Calculated properties

1. sodium copper manganese chloride NaCuMnCl₅ (space group C2/c): r²SCAN+U+rVV10 nearest neighbours (Cu–Cl) 2.25 Å, nearest neighbours (Mn–Cl) 2.32 Å, nearest neighbours (Na–Cl) 2.71 Å
2. Sc4SiSe2S (space group P2/m): DFT-r2SCAN nearest neighbours (Sc–Si) 2.61 Å, nearest neighbours (Sc–S) 2.64 Å, nearest neighbours (Sc–Se) 2.76 Å
3. cesium yttrium selenide CsYSe₄ (space group P4/nbm): r²SCAN+rVV10 nearest neighbours (Se–Se) 2.40 Å, nearest neighbours (Y–Se) 2.97 Å, nearest neighbours (Cs–Se) 3.68 Å
4. CaMg₃SiN₄ (space group I4₁/a): DFT-r2SCAN nearest neighbours (Si–N) 1.75 Å, nearest neighbours (Mg–N) 1.97 Å, nearest neighbours (Ca–N) 2.53 Å
5. C₄N₄Te (space group P2₁2₁2₁): r²SCAN+rVV10 nearest neighbours (C–N) 1.16 Å, nearest neighbours (N–Te) 2.02 Å
6. Cs₂VBr₄F₂ (space group C2/m): r²SCAN+U+rVV10 nearest neighbours (V–F) 1.78 Å, nearest neighbours (V–Br) 2.52 Å, nearest neighbours (Cs–F) 3.15 Å
7. Cs2ZrI6 (space group Fm-3m): r²SCAN+rVV10 nearest neighbours (Zr–I) 2.86 Å, nearest neighbours (Cs–I) 4.10 Å
8. Ba₆PTe₂Br₃ (space group C2/m): r²SCAN+rVV10 nearest neighbours (Ba–P) 3.17 Å, nearest neighbours (Ba–Br) 3.35 Å, nearest neighbours (Ba–Te) 3.40 Å
9. LaC2 (space group C2/c): DFT-r2SCAN nearest neighbours (C–C) 1.28 Å, nearest neighbours (La–C) 2.59 Å
10. SrCaCd2F8 (space group I-4m2): DFT-r2SCAN nearest neighbours (Cd–F) 2.36 Å, nearest neighbours (Ca–F) 2.37 Å, nearest neighbours (Sr–F) 2.45 Å
11. TiGeSb (space group P4/nmm): DFT-r2SCAN nearest neighbours (Ge–Ge) 2.62 Å, nearest neighbours (Ti–Ge) 2.75 Å, nearest neighbours (Ti–Sb) 2.85 Å
12. barium palladium silicide Ba₂Pd₂Si (space group Fdd2): DFT-r2SCAN nearest neighbours (Pd–Si) 2.53 Å, nearest neighbours (Ba–Pd) 3.20 Å
13. Pt-Cu-In compound Pt₆Cu₂In (space group P4₂/mnm): DFT-r2SCAN nearest neighbours (Pt–Cu) 2.70 Å, nearest neighbours (Pt–In) 2.75 Å
14. AcH2 (space group Fm-3m): DFT-r2SCAN nearest neighbours (Ac–H) 2.56 Å
15. Tl2HgSnI4 (space group C2/m): r²SCAN+rVV10 nearest neighbours (Sn–I) 3.13 Å, nearest neighbours (Tl–I) 3.38 Å, nearest neighbours (Tl–Hg) 3.46 Å
16. strontium gadolinium bismuth oxide Sr₂GdBiO₆ (space group P2₁/c): DFT-r2SCAN nearest neighbours (Bi–O) 2.11 Å, nearest neighbours (Gd–O) 2.27 Å, nearest neighbours (Sr–O) 2.51 Å
17. CeScO₃Cl (space group C2/m): DFT-r2SCAN nearest neighbours (Sc–O) 2.04 Å, nearest neighbours (Ce–O) 2.09 Å, nearest neighbours (Ce–Cl) 2.94 Å
18. scandium cobalt germanide Sc₁₂Co₆Ge (space group Im3̄): DFT-r2SCAN nearest neighbours (Co–Co) 2.13 Å, nearest neighbours (Sc–Co) 2.46 Å, nearest neighbours (Sc–Ge) 3.15 Å
19. Li-Nb-Rh-In compound LiNbRhIn (space group F4̄3m): DFT-r2SCAN nearest neighbours (Li–In) 2.73 Å, nearest neighbours (Li–Nb) 2.73 Å, nearest neighbours (Nb–Rh) 2.73 Å
20. Y3InAl3 (space group C2/m): DFT-r2SCAN nearest neighbours (Al–Al) 2.61 Å, nearest neighbours (In–Al) 2.72 Å, nearest neighbours (Y–Al) 3.09 Å
21. Sr₂Ir₂Ge₂B (space group C2/m): DFT-r2SCAN nearest neighbours (Ir–B) 1.93 Å, nearest neighbours (Ir–Ge) 2.46 Å, nearest neighbours (Sr–B) 2.90 Å
22. Ag4Zn3Ga4 (space group Pmmm): DFT-r2SCAN nearest neighbours (Ga–Ga) 2.50 Å, nearest neighbours (Ag–Ga) 2.74 Å, nearest neighbours (Zn–Ga) 2.76 Å, nearest neighbours (Ag–Zn) 2.79 Å
23. rubidium palladium oxide Rb₃Pd₂O₆ (space group R3̄): DFT-r2SCAN nearest neighbours (Pd–O) 2.00 Å, nearest neighbours (Rb–O) 2.78 Å
24. Sr-Au-Bi compound Sr₂Au₂Bi (space group Immm): r²SCAN+rVV10 nearest neighbours (Au–Au) 2.74 Å, nearest neighbours (Au–Bi) 3.11 Å, nearest neighbours (Sr–Au) 3.23 Å
25. potassium mercury tin antimonide K₂HgSnSb₂ (space group P3m1): r²SCAN+rVV10 nearest neighbours (Hg–Sb) 2.71 Å, nearest neighbours (Sn–Sb) 3.01 Å, nearest neighbours (K–Sb) 3.55 Å, nearest neighbours (K–Sn) 3.62 Å
26. Ca-Fe-Ni compound CaFe₂Ni₃ (space group P6/mmm): DFT-r2SCAN nearest neighbours (Fe–Ni) 2.41 Å, nearest neighbours (Ca–Fe) 2.93 Å
27. Fr₂NaCmF₆ (space group Fm3̄m): DFT-r2SCAN nearest neighbours (Cm–F) 2.28 Å, nearest neighbours (Na–F) 2.35 Å, nearest neighbours (Fr–F) 3.27 Å
28. Mg6Pt (space group Cmcm): DFT-r2SCAN nearest neighbours (Mg–Pt) 2.69 Å
29. Y-Rh-Pt-Au compound YRhPtAu (space group Pmmm): DFT-r2SCAN nearest neighbours (Pt–Au) 2.88 Å, nearest neighbours (Y–Rh) 2.88 Å
30. calcium europium uranium nitride CaEu₂UN₄ (space group I4/mmm): DFT-r2SCAN nearest neighbours (U–N) 2.10 Å, nearest neighbours (Ca–N) 2.48 Å, nearest neighbours (Eu–N) 2.52 Å
31. Ho-Cu-Au compound HoCu₄Au (space group F4̄3m): DFT-r2SCAN nearest neighbours (Cu–Cu) 2.47 Å, nearest neighbours (Cu–Au) 2.91 Å, nearest neighbours (Ho–Cu) 2.92 Å
32. Hf-Ni-Cu-In compound Hf₂Ni₃CuIn₂ (space group P3m1): DFT-r2SCAN nearest neighbours (Ni–Cu) 2.48 Å, nearest neighbours (Ni–In) 2.55 Å, nearest neighbours (Ni–Ni) 2.55 Å, nearest neighbours (Hf–Ni) 2.66 Å